Simulation summary

| Formula | Space group | Method | a-axis length [Å] | ρ_calc [g/cm^3] | Mean nearest-neighbor separation [Å] | Shortest interatomic distance [Å] |
|---|---|---|---|---|---|---|
| RuCoGaGe | F-43m | r²SCAN | 5.877 | 9.892 | 2.545 | 2.545 |